compound; system; functional; remark; result
RuAl(110) slab with one Sb atom substituted at the Ru site 2.1 Å below its Al/Ru-terminated surface; -; BEEF-vdW on rescaled rev-vdW-DF2 geometries; the same calculation in rev-vdW-DF2 missed its lab check on pure metals; "substitution energy (Sb taken from gaseous SbH3 minus 3/2 H2, Ru returned to solid Ru) -0.12 eV; segregation energy (from the like site 4.2 Å deep, negative if this site is favored) -0.56 eV"
substitutional Pd on the W site in amorphous WSi2; mean of the per-site values; RPBE on r2SCAN geometries; "not checked against measurements; a learned potential made the glass"; substitution energy (against bulk Pd and bulk W) -0.05 eV
Hf substituting for one Si atom in the top layer of Si/Ti-terminated TiSi(210); axes labelled so that b < c < a; rev-vdW-DF2; this method missed its lab check on pure metals; "substitution energy (Hf taken from solid Hf, Si returned to solid Si) 2.62 eV; segregation energy (from the like site 5.0 Å deep, negative if this site is favored) -0.77 eV"
Mo/Si-terminated tetragonal MoSi2(110) with one Si atom 2.3 Å below the surface replaced by Sn; -; rev-vdW-DF2; this method missed its lab check on pure metals; "substitution energy (Sn taken from solid α-Sn, Si returned to solid Si) 2.07 eV; segregation energy (from the like site 4.5 Å deep, negative if this site is favored) 0.08 eV"